Simulation summary

gaseous Ti(NMe2)3(SMe), name: tris(dimethylamido)(methanethiolato)titanium by ωB97M-V without VV10//ωB97X-D3(BJ) -> electric dipole moment 2.54 D
amorphous In-Ga-Zn oxide (In:Ga:Zn = 2:1:1), O atom (neighbours Ga at 1.87 Å (which has 5 O), In at 2.08 Å (4 O), In at 2.21 Å (5 O); 1.61 Å from the defect) at an O vacancy (charge +2; the missing O was bonded to 2 In, 1 Ga and 1 Zn; nearest metals In at 2.1 Å, Ga at 2.4 Å, In at 2.7 Å, Zn at 2.7 Å and In at 3.5 Å), 1 eV broadening, energy scale calibrated to ZnO's measured peak by r2SCAN with half a core hole (remark: such values missed their lab check; a learned potential made the glass) -> leading-edge position of the O K-edge XAS at σ_abs = 0.25 Mb 531.66 eV, normalized first moment of the O K-edge XAS spectrum over 528–548 eV 538.70 eV, energy position of peak 1 of 4 in the O K-edge X-ray absorption near-edge structure 534.5 eV, photon energy of O K-edge absorption peak 2 of 4 537.0 eV, position of the 3rd of 4 oxygen K-edge X-ray absorption peaks 544.2 eV, O K-edge XAS peak position (4th of 4 peaks) 547.5 eV
(101)-oriented α-cristobalite SiO2 with a single-silanol surface concentration of 4.9 × 10¹⁴ cm⁻², C atom (bonded to 3 H and C; one of 6 alike) of intact adsorbed Al(NEt2)3, adsorption density 0.61 nm⁻² by HSE06 ΔSCF on r2SCAN+rVV10 geometries (remark: its lab check passed, but had no case like this; at best metastable, as a reacted form is lower) -> BE(C 1s) relative to E_vac of the surface prior to adsorption (single-line experimental calibration) 289.94 eV
a-InGaZnO (In:Ga:Zn = 10:1:1), O atom (neighbours Zn at 2.06 Å (which has 5 O), In at 2.10 Å (5 O), In at 2.17 Å (6 O), In at 2.19 Å (6 O)), sample 5, generated by quenching, no defect introduced, smeared by 1 eV, energy axis anchored to the peak position measured for ZnO by LAK with a full core hole on r2SCAN geometries (remark: such values missed their lab check; a learned potential made the glass) -> leading-edge position of the O K-edge XAS at σ_abs = 0.25 Mb 531.61 eV, normalized first moment of the O K-edge XAS spectrum over 528–548 eV 538.52 eV, energy position of peak 1 of 3 in the O K-edge X-ray absorption near-edge structure 534.0 eV, photon energy of O K-edge absorption peak 2 of 3 538.2 eV, position of the 3rd of 3 oxygen K-edge X-ray absorption peaks 541.4 eV
bare (110) facet of InP, etch step *InCl + HCl(g) → *InCl-Cl + H (on 1 P), where Cl is shared with In (HCl splitting its H-Cl bond; once the site has reacted with 1 HCl), in-plane supercell area: 1.47 nm2 by r2SCAN+rVV10 (remark: the product is barely a minimum) -> difference in zero-point vibrational energy between the product and the separated reactants 0.07 eV
a-Ga-Zn-O (cation ratio Ga:Zn = 1:2), O atom (bonded to 1 Ga and 2 Zn; 1.97 Å from the defect) at interstitial H (charge -1; as a hydroxyl; nearest metals Zn at 2.4 Å, Zn at 2.4 Å, Ga at 2.5 Å, Zn at 2.9 Å and Zn at 3.1 Å) by r2SCAN meta-GGA (remark: not checked against measurements; a learned potential made the glass; metals trap two of the electrons, and in HSE06 such forms are almost never as stable as charge +1; includes a lasting rearrangement of the glass; without the cell's charged background, about 0.2 eV higher per unit of positive charge; with the core hole its sign may differ) -> O 1s XPS binding energy shift (initial-state approximation) referenced to the mean of all O sites in the defect-free film -0.33 eV, O 1s binding energy shift in the initial-state approximation, relative to the same atom without the defect 0.28 eV
a-InGaZnO (In:Ga:Zn = 1:2:1), O atom (bonded to 1 In, 1 Ga and 1 Zn; 3.26 Å from the defect) at an O vacancy with one H 3.9 Å away (charge -1; as H on metal; the missing O was bonded to 1 In and 2 Ga; the metals nearest to the vacant site are In at 1.4 Å, Ga at 1.7 Å, Zn at 2.2 Å, Ga at 2.8 Å and Zn at 3.6 Å) by HSE06 on r2SCAN geometries (remark: such values missed their lab check; a learned potential made the glass; metals trap two of the electrons, and in HSE06 such forms are almost never as stable as charge +1) -> ¹⁷O quadrupole coupling C_Q (eQV_zz/h) -3.77 MHz
indium(III) arsenide (space group F-43m), sheared along [001] on (110), cell otherwise free to relax by HSE06 on r2SCAN geometries (remark: on a coarse k-mesh that may miss the band edges) -> band gap at the r2SCAN maximum stress 0.00 eV